DFT results

- hexagonal VTe2 (P-6m2, #187), under biaxial strain of -1% in the (0001) plane: PBEsol+DMFT long-time d-shell moment in the paramagnet (maximum over sites) 0.783 μB, largest unscreened (instantaneous) d-shell local moment 2.005 μB, quasiparticle mass enhancement factor m*/m_b 1.815
- BaBS3 (P1): DFT-PBEsol low-frequency dielectric constant 9.9